Within HSE06, Cu2ZnSiTe3S (space group P1) is found to have a calculated minimum direct band gap of 1.74 eV, a ρ_calc of 5.37 g/cc and a ΔE vs. competing phases of 29 meV atom⁻¹. The (111) surface plane of fluorite-type RaF2 was studied in r2SCAN, where its surface energy per unit area equals 0.31 J/m².